Within a collision-limit estimate on ωB97M(2)//PBE0-D3(BJ), the gas-phase reaction TeMeBr → TeMe + Br (remark: not checked against measurements; spin-orbit coupling is treated only roughly) is found to have a log10 of the upper limit to the high-pressure-limit rate constant (s⁻¹) at 200 °C of -7.8, a log10 of the upper limit to the high-pressure-limit rate constant (s⁻¹) at 300 °C of -3.8 and a log10 of the upper limit to the high-pressure-limit rate constant (s⁻¹) at 400 °C of -0.9.
Within r2SCAN+rVV10, SiCl₄ adsorbed on hydroxylated α-Al₂O₃(11̄02), with 4.1 terminal OH and 4.1 bridging OH per nm² (coverage 0.82 × 10¹⁴ cm⁻², molecular state) (remark: at best metastable, as a reacted form is lower in r2SCAN+rVV10) is found to have a shortest bond from adsorbate Cl to surface Al of 2.33 Å, a shortest bond from adsorbate Si to surface O of 1.66 Å, a shortest hydrogen bond donated by surface O-H groups, H···Cl distance of 2.25 Å and a largest change in d(Si–Cl) from the free to the adsorbed molecule of 0.353 Å.
Within RPBE//r2SCAN+rVV10, the etch step (*Si)2(*SiF)GeF + HF(g) → (*Si)2GeF2 + *SiHF (HF breaking the Ge-Si dimer bond) on (100)-(2×1) Si₀.₅Ge₀.₅ with one F on each dimer atom (bonded neighbors of one Ge in the initial state: F (1.74 Å), Si (2.40 Å), Si (2.41 Å), Si (2.46 Å), lateral cell area 1.22 nm²) (remark: not checked against measurements; one random arrangement of the alloy) is found to have an adsorption energy before reaction (negative if bound) of -0.01 eV and a ΔE_rxn (separated reactants → product) of -0.18 eV.
Within r2SCAN ΔSCF on r2SCAN+rVV10 geometries, a Cl atom (in ClF, which has no bond to the surface; bonded to F) of reacted ClF3 (split into ClF (with no bond to the surface) and 2 × F (on Si)) on Si(111):H with a single H on every topmost Si atom (adsorbate coverage of 0.87 per nm²) (remark: not checked against measurements; other products may be lower; less sure, as electrons probably drifted into a level that the hole pulls down; a charge-transfer final state, so the main line may lie higher) is found to have a Cl 2p3/2 XPS peak shift in binding energy, referenced to Cl with 3 bonded F neighbours in ClF₃ vapour of -8.55 eV and a final-state effect on the Cl 2p3/2 core-electron binding energy shift from Cl bonded to 3 F in gaseous ClF₃ of -4.00 eV.
The removal of one surface atom as H2O(g) on fluorinated bixbyite In2O3(111), with 3.4 bridging F per nm², after adsorbing 1.1 HF per nm² (1.78 nm² cell) was studied in r2SCAN+rVV10 (remark: not checked against measurements; a rebuilt layer, which a real surface needn't reach; an upper bound), where its removal energy at the easiest site found, with any ligands taken from the surface equals 1.44 eV.
Within rev-vdW-DF2//PBE0-D3(BJ), the gas-phase reaction SiF3N(CH3)2 → CH3NCH2 + SiHF3 (remark: the same calculation in ωB97M-V missed its lab check on main-group barriers) is found to have an activation enthalpy at 298 K (one step) of 294.0 kJ/mol.
Within B3LYP-D4/C-PCM, the third transition state in the aqueous cleavage of the Si-O bond of Si(NHSiH3)2(OH)-OSiH3 (a cluster model of silicon oxynitride) by HF (3 further explicit waters, etchant at 1 mol/L, associative path; at this point: Si-O breaks) is found to have a Si-O bond distance (bond to the leaving group) of 2.368 Å and an imaginary frequency magnitude of 141 cm⁻¹.
Within r2SCAN+rVV10, benzene adsorbed on amorphous SiO2 with 4.1 Si-CH3 per nm² (coverage 0.69 × 10¹⁴ cm⁻², molecular state) (remark: one small patch, and a learned potential made the glass) is found to have a deformation energy of the surface of 0.01 eV, an energy cost of distorting the adsorbate from its free geometry to its adsorbed geometry of 0.00 eV, a ΔE_int of the deformed adsorbate and slab of -0.60 eV and a nonlocal correlation contribution to the adsorption energy (dispersion) of -0.40 eV.
The reaction Hf(MeCp)2Me(OMe) → Hf(MeCp)2(OMe)* + Me* (Hf(MeCp)2Me(OMe) = methoxo(methyl)bis(methylcyclopentadienyl)hafnium) at a full inhibitor layer of acetic acid (bound by AcOH → C2H3O2* + ½ H2; 6.7 per nm²) on bare Cu(111) slab (surface cell area 1.48 nm²) was studied in r2SCAN+rVV10 (remark: an unconfirmed saddle; its electronic state is in doubt; the inhibitors move aside, over an unknown barrier), where its Hf–C distance between the reacting atoms in the transition state equals 3.83 Å and its C–Cu distance between the reacting atoms in the transition state equals 2.01 Å.
An ordered monolayer of the carboxylic acid C12H24O2 (R-COOH → RCOO* + H*, R = undecyl, H* on a surface anion) on WO₃(001) (monoclinic, clean surface) was studied in BEEF-vdW on rev-vdW-DF2 geometries (remark: this kind of calculation missed its lab check; at one density or more, protons moved, so the layer isn't quite the equation's product), where its surface coverage giving the lowest energy per molecule, out of 1.84 and 3.69 equals 3.69 molecules/nm².
Within optB88-vdW//rev-vdW-DF2, Ru(CH₂CHCH₂)* dissociation to Ru(CH₂CHCH)* + H* at the (0001) surface of ruthenium (remark: this method puts whole depositions too far uphill) is found to have a ΔE_rxn (species adsorbed separately) of -0.05 eV.
Within ωB97X-D3(BJ), gaseous SiMe2(CF3)⁺ (singlet, cation of: dimethyl(trifluoromethyl)silicon) is found to have a Hirshfeld charge of the silicon atom of 0.71 e, a Hirshfeld fragment charge per coordinated methyl group of 0.14 e and a Hirshfeld charge of the trifluoromethyl group of 0.01 e.
an O vacancy holding two H in amorphous In-Ga-Zn oxide (In:Ga:Zn = 5:1:3) (Fermi level at the conduction band minimum, against ½O2 and ½H2) was studied in r²SCAN (remark: a learned potential made the glass; not checked against measurements), where its formation energy spread (1σ) over sites at charge +2 equals 0.34 eV and its formation energy spread (1σ) over sites at charge 0 equals 0.62 eV.
the reaction CH3CHNCH3* → CH3CNCH3* + H* on Al/Sc-terminated Al3Sc(111) was studied in harmonic transition-state theory on r2SCAN+rVV10//rev-vdW-DF2 (remark: the same calculation in rev-vdW-DF2 missed its lab check on barriers), where its 200 °C forward rate constant, log10(k/s⁻¹) equals 8.4, its 300 °C forward rate constant, log10(k/s⁻¹) equals 9.2, its 400 °C forward rate constant, log10(k/s⁻¹) equals 9.8, its log10 of the reverse rate constant in s⁻¹ at 300 °C, per site at unit coverages equals 7.6 and its log10 of the reaction probability per incident gas molecule at 300 °C equals 0.0.
a single silicon adatom on the silicon-terminated (011) face of MnP-structured IrSi (ideal surface with the energetically preferred termination) was studied in r2SCAN + transition-state theory with r2SCAN vibrations (remark: this method missed its lab check on pure metals' adatoms; the perfect crystal would probably distort at 0 K; the crystal distorts easily, so it may depend on the cell), where its log10 D of the defect itself, not weighted by its concentration, in cm²/s at 300 °C along [100] equals -15.0.
Within ωB97M-V/SMD//B3LYP-D4 with no outer waters, aqueous [TeOF3(OH)2]⁻ (octahedral, singlet) is found to have an intrinsic atomic orbital (IAO) charge of the Te atom of 2.90 e, an average intrinsic atomic orbital (IAO) charge per F ligand of -0.63 e, a mean q_IAO per OH ligand of -0.46 e, a net charge on the oxo O atom from IAO population analysis of -1.08 e and an IAO partial charge of the most positively charged hydrogen atom of 0.419 e.